| formula | space group | case | functional | remark | result |
|---|---|---|---|---|---|
| monoclinic Cr3 Rh4 | C2/m | - | HSE12 | - | calculated band gap 0.0 eV |
| tetragonal Ag1 Ti2 | I4/mmm | Au-for-Ti substitution (AuTi), 1/18 substitution | vdW-DF-cx | - | density of states within about 0.4 eV of the Fermi level 0.859 states/eV per atom |
| MgCd2HgTe4 | R3m | (11-20) surface, 6.9 Å film | GGA-PBEsol | - | electron affinity 3.8 eV |
| cubic ordered PuSb0.25P0.75 | Pm-3m | - | r²SCAN | - | density of states within about 0.4 eV of the Fermi level 1.333 states/eV per atom; spin polarisation near the Fermi level 95.98 %; largest spin moment on one atom 5.023 μB; energy of mixing from PuSb and PuP in the Fm-3m structure 89.82 meV/atom |
| tetragonal ordered Ba0.5Sr1.5Zn | P4mm | Zr-for-Sr substitution (ZrSr) (13-fold site), 1/12 substitution | GGA-PBEsol | - | density of states within about 0.4 eV of the Fermi level 0.869 states/eV per atom |
| Fr5HF4 | I4/m | (110) surface, 13.7 Å film | r²SCAN | - | electron affinity 0.4 eV |
| Al1 Cl6 Co1 | - | 2D form | r²SCAN | - | lattice constant a 5.862 Å; height between the outermost atoms 2.593 Å |
| L10 NbIr | - | Ag-for-Nb substitution (AgNb), 1/16 substitution | LDA | doubtful: it includes the strain energy of another functional's geometry | substitution energy 1.7 eV |
| NaAsS2 | C2/c | - | r²SCAN | - | hole mass (harmonic mean over directions) 1.028 m_e |
| Sm2CrMoO8 | I-4m2 | - | GGA-PBEsol | - | magnetic moment 1.0 μB/atom |
| rhombohedral S1 Sb2 Te2 | R-3m | As-for-Sb substitution (AsSb), 1/14 substitution | LDA | doubtful: it includes the strain energy of another functional's geometry | substitution energy 0.4 eV |
| tetragonal Br1 H4 Sb1 | P4/nmm | - | HSE06+D3 | - | calculated band gap 4.4 eV |
| orthorhombic Mo1 S8 Ta2 Zr1 | Pmm2 | neutral vacancy on the Ta sublattice (VTa) (site 2 of 2), supercell of 24 atoms | r²SCAN | doubtful: the cell, or its vacuum, may be too small for this result | density of states within about 0.4 eV of the Fermi level 0.299 states/eV per atom; spin polarisation near the Fermi level 25.04 %; net spin moment of the cell 2.997 μB; largest spin moment on one atom 0.504 μB |
| trigonal Ba1 Bi2 O6(11-20) surface | P-31m | thickness t = 11.2 Å | r²SCAN | - | ionization potential 7.3 eV |
| yttrium disilicide (YSi2) | - | (10-11)-cut slab, thickness ~8 Å, Ge replacing the outermost Si atoms | GGA-PBEsol | - | work function 4.1 eV |
| monoclinic Ge1 Hf2 Si1 Ti1 | Cm | - | TM | - | density of states within about 0.4 eV of the Fermi level 0.639 states/eV per atom |
| monoclinic Ge1 O8 Sc4 | C2/m | neutral vacancy on the Sc sublattice (VSc) (4-fold site), supercell of 26 atoms | r2SCAN+D3(BJ)-ATM | doubtful | net spin moment of the cell 1 μB; largest spin moment on one atom 0.817 μB |
| Bi3Te2S | P-3m1 | Si substituting for Bi (next to 3 Bi), 1 in 18 | r2SCAN+D3(BJ) | doubtful: the moment doesn't fit the electron count, so bands are partly filled on this k-mesh | net spin moment of the cell 0.556 μB; largest spin moment on one atom 0.098 μB |
| B2 CoFe | - | In-for-Fe substitution (InFe), 1/16 substitution | PBEsol+DMFT | - | largest lasting moment of a d shell in the paramagnet 2.376 μB; largest instantaneous moment of a d shell 2.650 μB |
| trigonal Cd1 Cl6 Cs1 Tl1(11-20) surface | P312 | thickness t = 13.6 Å | r2SCAN+D3(BJ)-ATM | - | ionization potential 7.5 eV |
| cubic Mg6 N1 Sb2 | Fm-3m | - | r²SCAN | - | formation energy -0.5 eV/atom |
| YCuSTe | P21/c | (100) surface, 12.4 Å film | HSE06 | - | calculated smallest direct gap 1.162 eV |
| monoclinic Cd2 Mg2 S3 Se1(010) surface | Cm | thickness t = 10.3 Å | TASK | - | electron affinity 2.5 eV |
| Ba3Sn2O7 | Cmmm | S substituting for O (site 4 of 4), 1 in 14 | r²SCAN | doubtful | lattice constant b 23.95 Å; mean distance from the doped site to its nearest neighbour 2.912 Å; change in volume per atom 8.528 % |